Calculated properties

Task: estimate the HSE06 on r2SCAN geometries result for a Ga atom (bonded to 4 O; 3.54 Å from the defect) at an O vacancy holding one H (charge -1; as H on metal; the missing O was bonded to 2 In and 1 Ga; nearest metals Ga at 1.6 Å, In at 2.1 Å, In at 2.7 Å, Ga at 3.5 Å and Ga at 3.6 Å) in amorphous InGaZnO4 (cooled at 270 K/ps) (remark: such values missed their lab check; a learned potential made the glass; it may ionize in a larger cell; metals trap two of the electrons, and in HSE06 such forms are almost never as stable as charge +1; the sign means little, as η is near 1).
Answer: NQCC C_Q for Ga-71 16.0 MHz